{"formula": "trigonal N₃ScZr₂", "sg": "P-3m1", "case": "(10-10) surface, thickness t = 8.3 Å", "xc": "PBEsol", "workfunction [eV]": 4.0}
{"formula": "Cl₆CsRe", "case": "film, in (11-20) orientation,, about 14 Å thick, orientation given in the ordered crystal's axes, with fluorine in place of the outermost chlorine", "xc": "r2SCAN", "workfunction [eV]": 6.3}
{"formula": "Heusler Cu₂GaSc", "case": "(110) surface, thickness t = 8.6 Å", "xc": "r2SCAN", "workfunction [eV]": 3.9}
{"formula": "LaIrSn3", "case": "(100) film, about 10 Å thick (on the ordered crystal's own axes), with Ge for the outermost Sn", "xc": "r2SCAN", "workfunction [eV]": 4.0}
{"formula": "cubic Al₂CY₆", "sg": "Fm-3m", "case": "(111) surface, thickness t = 16.6 Å", "xc": "r2SCAN", "workfunction [eV]": 3.6}
{"formula": "tetragonal Al₃CuRh₂", "sg": "P4/mmm", "case": "(110) surface, thickness t = 8.3 Å", "xc": "vdW-DF-cx", "workfunction [eV]": 4.6}
{"formula": "Bi₅S₃SbTe₆", "case": "neutral bismuth-on-sulfur antisite defect (Bi_S) (site 2 of 3) in a sheet, 30-atom simulation cell", "xc": "r2SCAN+D3(BJ)-ATM", "remark": "doubtful", "workfunction [eV]": 5.3}
{"formula": "monoclinic Ca₄IrZn", "sg": "C2/c", "case": "(001) surface, thickness t = 8.2 Å", "xc": "r2SCAN", "workfunction [eV]": 2.9}
{"formula": "InSbSe₃", "case": "lead substitutional on indium (Pb_In) in a sheet, 25% Pb-doped", "xc": "PBEsol", "remark": "doubtful", "workfunction [eV]": 5.2}
{"formula": "hexagonal Au₂Sn₃", "sg": "P6₃/mmc", "case": "(0001) surface, thickness t = 13.1 Å", "xc": "r2SCAN", "remark": "doubtful", "workfunction [eV]": 4.2}
{"formula": "orthorhombic Cu₂GaY₂", "sg": "Immm", "case": "(100) surface, thickness t = 8.2 Å", "xc": "LDA", "workfunction [eV]": 3.4}
{"formula": "Mn4FePtNi4", "sg": "P4mm", "case": "(110) surface, 6.1 Å film", "xc": "r2SCAN", "workfunction [eV]": 4.5}
{"formula": "AgAuMg₂", "case": "film, in (110) orientation,, ~9 Å thick", "xc": "PBEsol", "workfunction [eV]": 4.1}
{"formula": "orthorhombic Mo₂RhTa₃", "sg": "Cmmm", "case": "(010) surface, thickness t = 20.1 Å", "xc": "PBEsol", "workfunction [eV]": 4.9}
{"formula": "PtTa", "case": "film, in (110) orientation,, t_film ≈ 9 Å, surface ∥ parent {11-22}_hex, Pd replacing the outermost Pt", "xc": "r2SCAN", "workfunction [eV]": 4.3}
{"formula": "La5FeAg2", "case": "(010) film, about 12 Å thick (on the ordered crystal's own axes), with Y for the outermost La", "xc": "PBEsol", "workfunction [eV]": 3.1}
{"formula": "In₂S₄Zn", "case": "cadmium substitutional on indium (Cd_In) (4-fold site) in a sheet, on 1 of 8 sublattice sites", "xc": "HSE06", "remark": "doubtful", "workfunction [eV]": 6.2}
{"formula": "rhombohedral Hf₂Se₆Ta", "sg": "R-3", "case": "2D slab, 2 ML", "xc": "r2SCAN+rVV10", "workfunction [eV]": 5.0}
{"formula": "LaNiCuSi2", "case": "(100) film, about 8 Å thick (on the ordered crystal's own axes), with Au for the outermost Cu", "xc": "SOGGA", "workfunction [eV]": 4.0}
{"formula": "tetragonal CrHf₂N₄Ti", "sg": "I-4m2", "case": "(100) surface, thickness t = 10.9 Å", "xc": "r2SCAN+rVV10", "workfunction [eV]": 2.8}
{"formula": "La3IrNi2Sn3", "sg": "P-62m", "case": "(10-10) surface, 19.2 Å film", "xc": "BEEF-vdW", "workfunction [eV]": 2.9}
{"formula": "CuGeP2", "sg": "I-42d", "case": "(110) surface, 7.5 Å film", "xc": "optB88-vdW", "workfunction [eV]": 5.1}
{"formula": "BaPd2SnSb", "sg": "P21/m", "case": "(010) surface, 9.3 Å film", "xc": "HISS", "workfunction [eV]": 4.0}
{"formula": "S₅TeZr₃", "case": "bromine substitutional on sulfur (Br_S) (site 1 of 2) in a sheet, on 1 of 20 sublattice sites", "xc": "optB88-vdW", "remark": "doubtful", "workfunction [eV]": 5.1}